formula; symmetry; case; functional; remark; result
hexagonal lithium disulfide (LiS); P63/mmc, no. 194; +4.5% biaxial strain in the (0001) plane; DFT (LDA); doubtful; hole mass (harmonic mean over directions) 0.864 m_e
CsCrTe2; R3m; -1% biaxial strain in the (0001) plane; DFT-PBEsol; -; strain normal to the (0001) plane 0.637 %
orthorhombic Ta11W; Cmmm, no. 65; +4.5% biaxial strain in the (001) plane, other dimensions held; DFT-r2SCAN; -; "density of states within about 0.4 eV of the Fermi level 1.284 states/eV per atom; energy relative to the unstrained cell 93.75 meV/atom; mean in-plane stress, positive in tension 17.05 GPa"
ScCo3B2; P6/mmm; -; vdW-DF2; -; lowest optical phonon at the zone centre (negative if imaginary) 113.3 cm⁻¹